DFT results

According to MACE-MPA-0 (machine-learned potential), LaY3In2 in Pmc21 has a formation energy of -0.39 eV/atom. According to DFT-HSE06, a neutral B interstitial defect in Pt3Au in R-3m (36-atom cell) has a density of states within about 0.4 eV of the Fermi level of 0.773 states/eV per atom. According to r2SCAN+rVV10, the (001) surface of Ba2MnO4 in I4/mmm (13.1 Å film) (remark: not the ground state) has a magnetic moment of 0.43 μB/atom. According to DFT-HSE06, the (101) surface of Ti3Ru2Cu in P4/mmm (8.7 Å film) has a density of states within about 0.2 eV of the Fermi level of 0.569 states/eV per atom.